DFT results

TiNi5Si (P4/mmm) | r2SCAN | plasma energy ħω_p: 2.72 eV | Fermi velocity vF (rms): 4.28 ×10⁵ m/s | bulk resistivity × electron mean free path: 33.1 ×10⁻¹⁶ Ω m² | minimum plasma energy ħω_p: 2.62 eV | largest intraband plasma frequency: 2.77 eV | ρ × λ (best axis): 31.7 ×10⁻¹⁶ Ω m²
PdAu2Sb4 (C2/m, no. 12) | r2SCAN | plasma energy ħω_p: 5.22 eV | Fermi velocity vF (rms): 7.20 ×10⁵ m/s | bulk resistivity × electron mean free path: 14.1 ×10⁻¹⁶ Ω m² | minimum plasma energy ħω_p: 4.19 eV | largest intraband plasma frequency: 5.77 eV | ρ × λ (best axis): 12.1 ×10⁻¹⁶ Ω m²
ordered Hf0.2Ti0.8Se2 (P-3m1, no. 164) | r²SCAN+rVV10 | plasma energy ħω_p: 0.97 eV | Fermi velocity vF (rms): 2.76 ×10⁵ m/s | bulk resistivity × electron mean free path: 170 ×10⁻¹⁶ Ω m² | minimum plasma energy ħω_p: 0.29 eV | largest intraband plasma frequency: 1.17 eV | ρ × λ (best axis): 120 ×10⁻¹⁶ Ω m²
ScTiAl2 (P4/mmm) | r2SCAN | plasma energy ħω_p: 4.37 eV | Fermi velocity vF (rms): 4.06 ×10⁵ m/s | bulk resistivity × electron mean free path: 11.6 ×10⁻¹⁶ Ω m² | minimum plasma energy ħω_p: 4.16 eV | largest intraband plasma frequency: 4.47 eV | ρ × λ (best axis): 11.3 ×10⁻¹⁶ Ω m²
Sr4Rh3O10 (I4/mmm) | r2SCAN | plasma energy ħω_p: 3.00 eV | Fermi velocity vF (rms): 2.88 ×10⁵ m/s | bulk resistivity × electron mean free path: 17.8 ×10⁻¹⁶ Ω m² | minimum plasma energy ħω_p: 0.46 eV | largest intraband plasma frequency: 3.66 eV | ρ × λ (best axis): 12.1 ×10⁻¹⁶ Ω m²
Zr2TiNi3PdAs4 (Pm, no. 6) | r2SCAN | plasma energy ħω_p: 1.06 eV | Fermi velocity vF (rms): 1.93 ×10⁵ m/s | bulk resistivity × electron mean free path: 92.4 ×10⁻¹⁶ Ω m² | minimum plasma energy ħω_p: 0.85 eV | largest intraband plasma frequency: 1.22 eV | ρ × λ (best axis): 74.9 ×10⁻¹⁶ Ω m²
ordered ScTe0.25Se0.75 (Pmmm, no. 47) | r2SCAN | plasma energy ħω_p: 4.44 eV | Fermi velocity vF (rms): 5.11 ×10⁵ m/s | bulk resistivity × electron mean free path: 13.8 ×10⁻¹⁶ Ω m² | minimum plasma energy ħω_p: 3.58 eV | largest intraband plasma frequency: 5.22 eV | ρ × λ (best axis): 10.6 ×10⁻¹⁶ Ω m²
FePd5Au2 (I4/mmm, no. 139) | r2SCAN | plasma energy ħω_p: 5.05 eV | Fermi velocity vF (rms): 4.64 ×10⁵ m/s | bulk resistivity × electron mean free path: 11.9 ×10⁻¹⁶ Ω m² | minimum plasma energy ħω_p: 4.81 eV | largest intraband plasma frequency: 5.17 eV | ρ × λ (best axis): 11.8 ×10⁻¹⁶ Ω m²